Computed values

HLE16 run on NiGeO3 (space group R3c, #161) (remark: not the ground state; doubtful) finished: directional harmonic mean hole mass ⟨1/mh*⟩⁻¹ = 6.627 m₀
DFT (LDA) run on Ba3CdO4 (space group Cmmm) (remark: doubtful) finished: directional harmonic mean hole mass ⟨1/mh*⟩⁻¹ = 0.859 m₀
vdW-DF-cx run on rubidium sodium oxide (RbNaO) (space group F-43m, #216) (remark: doubtful) finished: directional harmonic mean hole mass ⟨1/mh*⟩⁻¹ = 3.089 m₀
TM run on Cs3La3TeS5 (space group Cm) (remark: doubtful) finished: directional harmonic mean hole mass ⟨1/mh*⟩⁻¹ = 1.419 m₀
TPSS run on Ca2SnGeSe4 (space group P2/m, #10) finished: directional harmonic mean hole mass ⟨1/mh*⟩⁻¹ = 0.355 m₀
DFT (r2SCAN) run on cesium gold oxide (CsAuO) (space group Cmcm, #63) (remark: doubtful) finished: directional harmonic mean hole mass ⟨1/mh*⟩⁻¹ = 1.920 m₀
DFT (r2SCAN) run on MgGeN2 (space group I-42d) finished: directional harmonic mean hole mass ⟨1/mh*⟩⁻¹ = 0.590 m₀
DFT (r2SCAN) run on GeBi2Se4 (space group R-3m, #166) finished: directional harmonic mean hole mass ⟨1/mh*⟩⁻¹ = 0.270 m₀
r2SCAN+D4 run on magnesium zinc sulfide (MgZn4S5) (space group I-4, #82) finished: directional harmonic mean hole mass ⟨1/mh*⟩⁻¹ = 0.459 m₀
DFT (r2SCAN) run on beryllium cadmium zinc telluride (Be3Cd2Zn2Te7) (space group R3m, #160) finished: directional harmonic mean hole mass ⟨1/mh*⟩⁻¹ = 0.397 m₀
SCAN+rVV10 run on K2CaCdBi2 intermetallic (space group P-4m2, #115) (remark: doubtful) finished: directional harmonic mean hole mass ⟨1/mh*⟩⁻¹ = 0.146 m₀
MS-B86bl run on B4AsP3 (space group Cm, #8) finished: directional harmonic mean hole mass ⟨1/mh*⟩⁻¹ = 0.357 m₀, enthalpy of mixing ΔH_mix from the P63mc end members BP and BAs = 13.58 meV atom⁻¹